Crystal	Case	Functional	Remark	Minimum energy thermochemically required for the reaction at 0 K [eV]
GeBr⁺ formation from gas-phase GeFBr (e⁻ + GeFBr → GeBr⁺ + F + 2e⁻)	-	B2GP-PLYP-D3(BJ)//ωB97X-D3(BJ)	not checked against measurements	12.61
loss of F⁻ from C$_2$HF on gas-phase electron attachment to leave neutral C$_2$H	parent molecule: fluoroacetylene	B2GP-PLYP-D3(BJ)//ωB97X-D3(BJ)	not checked against measurements	2.27
gas-phase dissociative ionization e⁻ + hmds → (CH3)2SiNSi(CH3)3⁺ + CH3 + 2 e⁻	parent molecule: bis(trimethylsilyl)aminyl radical	B2GP-PLYP-D3(BJ)//ωB97X-D3(BJ)	not checked against measurements	9.28
the gas-phase ion-pair formation e⁻ + PH2(iPr) → PH(iPr)⁺ (rearranged) + H⁻ + e⁻	-	r²SCAN-D4//ωB97X-D3(BJ)	not checked against measurements	10.43